{"compound": "ZrPd5Zn4", "space_group": "P4/mmm", "system": "Hg atom occupying a Zn lattice site (site 2 of 2), 1 in every 16 substituted", "method": "r2SCAN+SOC", "density of states N(E) averaged over approximately EF ± 0.4 eV [states/eV per atom]": 0.419}
{"compound": "YPtAg2(100) surface", "space_group": "I4/mmm", "system": "film thickness 4.0 Å", "method": "HSE06 hybrid DFT", "WF [eV]": 3.33}
{"compound": "Hf2NiP", "space_group": "P21/m", "method": "HSE06 hybrid DFT", "average volume per atom [A^3/atom]": 16.1}
{"compound": "NbPd9Ag2", "space_group": "P4/mmm", "method": "HSE06 hybrid DFT", "density of states N(E) averaged over approximately EF ± 0.4 eV [states/eV per atom]": 0.494}
{"compound": "GeS", "system": "N atom occupying a S lattice site in a sheet, 11.1% N doping", "method": "DFT (PBEsol)", "remark": "doubtful: a missing or small moment may come from starting with too little spin, or none", "density of states N(E) averaged over approximately EF ± 0.4 eV [states/eV per atom]": 0.236}
{"compound": "langasite-type Ba3Ga3Si2NbO14", "system": "Sb atom occupying a Si lattice site, 1 in every 4 substituted", "method": "DD-RSH-CAM", "calculated largest gap near EF [eV]": 3.553, "calculated HOMO-LUMO gap [eV]": 3.014, "total spin magnetic moment of the cell [μ_B]": 1, "largest on-site spin moment [μ_B]": 0.317}
{"compound": "ilmenite-type MgGeO3", "space_group": "R-3", "system": "Cu substituting for Mg, 1 in 8", "method": "HSE06 hybrid DFT", "calculated HOMO-LUMO gap [eV]": 3.200, "total spin magnetic moment of the cell [μ_B]": 1, "largest on-site spin moment [μ_B]": 0.801}
{"compound": "TiNiGe2(100) surface", "space_group": "P4/nmm", "system": "film thickness 7.4 Å", "method": "r2SCAN meta-GGA", "remark": "doubtful: it includes the strain energy of another functional's geometry", "specific surface energy [J m⁻²]": 1.70}
{"compound": "LaNiBi", "space_group": "F-43m", "system": "(110) surface, 7.0 Å film", "method": "r2SCAN+rVV10", "remark": "doubtful: the gap is so narrow that the bands may be crossed or inverted", "calculated bandgap energy [eV]": 0.03}
{"compound": "CaLaSi2(001) surface", "space_group": "Cmcm", "system": "film thickness 6.6 Å", "method": "GAM", "WF [eV]": 3.44}
{"compound": "Au3In3BiSb2", "space_group": "P3m1", "method": "DFT (PBEsol)", "remark": "doubtful", "density of states N(E) averaged over approximately EF ± 0.4 eV [states/eV per atom]": 0.431}
{"compound": "Hf4MnRh3", "space_group": "P4/mmm", "method": "DFT (PBEsol)", "lattice parameter a [angstrom]": 3.199, "c-axis length [angstrom]": 12.84, "ρ_calc [g/cm^3]": 13.62, "⟨dNN⟩ [angstrom]": 2.752, "minimum distance between any two atoms [angstrom]": 2.717}
{"compound": "Ca4GaP", "space_group": "P4/mmm", "system": "neutral Ga-on-P antisite defect, 24-atom host supercell", "method": "HSE12s", "density of states N(E) averaged over approximately EF ± 0.4 eV [states/eV per atom]": 0.502}
{"compound": "Sc2AuAl3", "space_group": "R-3m", "system": "neutral C interstitial, 24-atom cell, chemical potentials of the pure elements", "method": "r2SCAN+SOC", "remark": "doubtful: it includes the strain energy of another functional's geometry", "E_form [eV]": 1.27}
{"compound": "Co2AsTe2", "space_group": "P63/mmc", "system": "isolated sheet, 4 ML", "method": "r2SCAN+rVV10", "cleavage energy Ecl [J m⁻²]": 0.44}
{"compound": "Cd2Hg3S3Se2", "space_group": "Imm2", "method": "DFT (PBEsol)", "bulk modulus [GPa]": 57}
{"compound": "pseudo-hollandite TlCr5S8", "system": "neutral vacant S site (site 3 of 4), 28-atom host supercell", "method": "HSEsol", "remark": "not the ground state", "calculated largest gap near EF [eV]": 0.411, "calculated HOMO-LUMO gap [eV]": 0.343, "total spin magnetic moment of the cell [μ_B]": 32, "largest on-site spin moment [μ_B]": 3.373}
{"compound": "PdAuCu3(001) surface", "space_group": "C2/c", "system": "film thickness 6.5 Å", "method": "r2SCAN meta-GGA", "⟨dNN⟩ [angstrom]": 2.586, "geometric slab thickness excluding atomic radii [angstrom]": 4.452, "minimum distance between any two atoms [angstrom]": 2.526}
{"compound": "TaVWSi6", "space_group": "Fmm2", "method": "WC", "density of states N(E) averaged over approximately EF ± 0.2 eV [states/eV per atom]": 0.304}
{"compound": "VRhSb", "space_group": "F-43m", "system": "neutral Sb-on-Rh antisite defect, 24-atom cell, chemical potentials of the pure elements", "method": "optPBE-vdW", "remark": "doubtful: it includes the strain energy of another functional's geometry", "E_form [eV]": 5.37}
{"compound": "CaTaNO2(100) surface", "space_group": "I4/mcm", "system": "film thickness 5.4 Å", "method": "HSE06 hybrid DFT", "specific surface energy [J m⁻²]": 1.11}
{"compound": "HgSb2(110) surface", "space_group": "I41/amd", "system": "film thickness 6.2 Å", "method": "r2SCAN meta-GGA", "⟨dNN⟩ [angstrom]": 2.878, "geometric slab thickness excluding atomic radii [angstrom]": 4.081, "minimum distance between any two atoms [angstrom]": 2.816}
{"compound": "CaMgCu", "space_group": "P21/c", "method": "r2SCAN meta-GGA", "ΔHf [eV atom⁻¹]": -0.11}
{"compound": "K3LaF6", "space_group": "C2/m", "method": "DFT (PBEsol)", "bulk modulus [GPa]": 28}